First-principles data

At the DFT-r2SCAN level, an O atom (bonded to 3 In and 1 Zn; 2.97 Å from the defect) at interstitial H (charge +1; as a hydroxyl; nearest metals Zn at 2.4 Å, In at 2.6 Å, Ga at 2.6 Å, In at 2.8 Å and In at 3.1 Å) in amorphous InGaZnO_x (In/Ga/Zn molar ratio 5/1/3) (remark: not checked against measurements; a learned potential made the glass; without the cell's charged background, about 0.2 eV higher per unit of positive charge; with the core hole its sign may differ) shows an initial-state O 1s binding-energy shift (relative to its element's mean in the defect-free film) of 0.09 eV and an initial-state O 1s binding-energy shift (relative to the same atom without the defect) of 0.18 eV. At the B2GP-PLYP-D3(BJ)//ωB97X-D3(BJ) level, dissociative electron ionisation of isolated Rh(CO)(N₂) (products: Rh(CO), N₂⁺, 2 e⁻) (remark: not checked against measurements) shows a thermochemical threshold energy at 0 K of 16.47 eV.